crystal & space group & system & theory & remark & E$_{f}$ [eV per atom] \\
\hline
Ag5Cu & P-3m1 & - & DFT-LDA & doubtful: it includes the strain energy of another functional's geometry & 0.06 \\
Hf$_{2}$RhRu & Fm$\bar{3}$m, #225 & - & MACE-MPA-0 (machine-learned potential) & - & -0.83 \\
Ag$_{3}$As$_{2}$Ca$_{3}$Sb & P$\bar{6}$2m, #189 & - & HSE06 hybrid DFT & doubtful: it includes the strain energy of another functional's geometry & -0.86 \\
diphosphorus triselenide (P$_{2}$Se$_{3}$) & P2$_{1}$/c, #14 & - & PET-OMat-S+D3(BJ) (machine-learned potential) & doubtful: it relaxed to a cell whose proportions differ from the given one's by over 8% & -0.02 \\
Al$_{3}$NiPt$_{2}$Zr$_{3}$ & P$\bar{6}$2m, #189 & - & HSE06 hybrid DFT & doubtful: it includes the strain energy of another functional's geometry & -1.05 \\
Cr$_{4}$Fe$_{5}$ & I4/mmm, #139 & - & r2SCAN meta-GGA & doubtful: the run may have ended in a false, metastable or unconverged electronic or spin state & 0.21 \\
Sn4PSe3 & I4/mmm & - & DFT (PBEsol) & - & -0.32 \\
Hf2SeSTe2 & C2/m & - & DFT-LDA & doubtful: it includes the strain energy of another functional's geometry & -1.14 \\
As$_{2}$La$_{2}$Rh & P6$_{3}$/mmc, #194 & - & rev-vdW-DF2 & doubtful: it includes the strain energy of another functional's geometry & -1.25 \\
Hf$_{2}$N$_{4}$NbZr & P$\bar{6}$m2, #187 & - & r²SCAN+SOC & doubtful: it includes the strain energy of another functional's geometry & -1.70 \\
AgIn$_{5}$Mg$_{4}$ & P4/mmm, #123 & - & r2SCAN meta-GGA & - & -0.11 \\
BaScP & P4/nmm & - & DFT (PBEsol) & - & -0.99 \\
CoMoNiSi$_{3}$ & Pm, #6 & - & DFT (PBEsol) & - & -0.37 \\
PdTiZr & P4/mmm, #123 & - & DFT (PBEsol) & - & -0.46 \\
CaGeMg & Pnma, #62 & - & r2SCAN meta-GGA & - & -0.66 \\
PtTa$_{4}$ & I4/m, #87 & - & TM & doubtful: it includes the strain energy of another functional's geometry & -0.25 \\
AlRuZr & P$\bar{6}$2m, #189 & - & r2SCAN meta-GGA & - & -0.67 \\
RhSnU & P$\bar{6}$2m, #189 & - & r2SCAN meta-GGA & - & -0.65 \\
titanium diselenide (TiSe$_{2}$) & P6$_{3}$/mmc, #194 & freestanding sheet, layer number N = 1 & r²SCAN+rVV10 & doubtful: it includes the strain energy of another functional's geometry & -1.23 \\
CsBeF3 & P212121 & - & DFT (PBEsol) & - & -3.15 \\
Fe2Co3Ni2 & R3m & - & PET-OMat-S (machine-learned potential) & - & 0.02 \\
Ag$_{3}$GeSi$_{2}$Y$_{3}$ & P$\bar{6}$2m, #189 & - & MACE-MPA-0 (machine-learned potential) & - & -0.62 \\
Ti6Rh7Al16 & Fm-3m & - & HSE06 hybrid DFT & doubtful: it includes the strain energy of another functional's geometry & -0.89 \\
PtSTe & P2$_{1}$/m, #11 & - & MACE-MPA-0 (machine-learned potential) & doubtful: it relaxed to a cell whose proportions differ from the given one's by over 8% & -0.37 \\